Computed values

| Formula | Symmetry | System | Method | Remark | Result |
|---|---|---|---|---|---|
| AsGa | F-43m, No. 216 | V_Ga at the As core of the 90° Lomer dislocation, Burgers vector 1/2⟨110⟩, line along ⟨110⟩, glide plane (001), core structure: 5/7 ring, one defect per 16.0 Å of line | HSE06 on r2SCAN geometries | not checked against measurements; includes the potential of a charged line, which depends on the cell; the crystal between the cell's cores is strongly sheared | core-site defect level (-1/-3) above bulk E_v 0.66 eV |
| AlN | P63mc, No. 186 | Si substituting for Al at an undissociated basal screw dislocation, Burgers vector 1/3⟨11-20⟩, line along ⟨11-20⟩, core structure: shuffle set, in the middle of a six-membered ring, one defect per 12.4 Å of line | DFT-r2SCAN | not checked against measurements | core-site defect level (+1/-1) above bulk E_v 3.44 eV |
| C | Fd-3m, No. 227 | vacant C site at the Shockley partial with a 30° angle between line and Burgers vector, Burgers vector 1/6⟨112⟩, line along ⟨110⟩, glide plane (111), core structure: glide set, with its core atoms paired along the line, one defect per 10.1 Å of line | HSE06 on r2SCAN geometries | not checked against measurements | ε(+1/0) − E_VBM in the bulk 0.75 eV; ε(0/-1) − E_VBM in the bulk 2.27 eV; ε(-1/-2) − E_VBM in the bulk 4.81 eV |
| SiC | P63mc | Mo on Si's site at the C core of the basal 90° Shockley partial, 4H polytype, Burgers vector 1/3⟨1-100⟩, line along ⟨11-20⟩, glide plane (0001), core structure: glide set, with the single-period reconstruction, one defect per 12.3 Å of line | HSE06 on r2SCAN geometries | not checked against measurements | ε(+1/0) − E_VBM in the bulk 1.19 eV; ε(0/-1) − E_VBM in the bulk 3.08 eV |
| AlSb | F-43m, No. 216 | Cd_Al at the Al core of the 30° Shockley partial dislocation, Burgers vector 1/6⟨112⟩, line along ⟨110⟩, glide plane (111), core structure: glide set, with its core atoms paired along the line, one defect per 17.5 Å of line | HSE06 on r2SCAN geometries | not checked against measurements; includes the potential of a charged line, which depends on the cell | core-site defect level (+1/-1) above bulk E_v 0.75 eV |
| GaN | P63mc, No. 186 | Cu substituting for Ga at a mixed (a+c) threading dislocation, b = 1/3⟨11-23⟩, line direction [0001], slip plane (1-100), lowest-energy core found, one defect every 10.4 Å along the line | HSE06 on r2SCAN geometries | not checked against measurements | ε(-1/-2) − E_VBM in the bulk 2.94 eV |
| InP | F-43m, No. 216 | P-site Si impurity at the Lomer edge dislocation with In core, Burgers vector 1/2⟨110⟩, line along ⟨110⟩, glide plane (001), core structure: 5/7 ring, one defect per 16.7 Å of line | DFT-r2SCAN | not checked against measurements; the crystal between the cell's cores is strongly sheared | ε(0/-1) − E_VBM in the bulk 0.08 eV |
| CdTe | F-43m | interstitial Cu at the Cd core of the 30° Shockley partial, Burgers vector 1/6⟨112⟩, line along ⟨110⟩, glide plane (111), core structure: glide set, unreconstructed, one defect per 18.5 Å of line | HSE06 on r2SCAN geometries | not checked against measurements; includes the potential of a charged line, which depends on the cell | core-site defect level (+1/-1) above bulk E_v 1.20 eV |
| AlAs | F-43m, No. 216 | Cu_i at the As core of the full 60° dislocation, Burgers vector 1/2⟨110⟩, line along ⟨110⟩, glide plane (111), core structure: glide set, with a 5/7 ring and a single period, one defect per 16.1 Å of line | HSE06 on r2SCAN geometries | not checked against measurements; includes the potential of a charged line, which depends on the cell | core-site defect level (+1/-1) above bulk E_v 1.56 eV |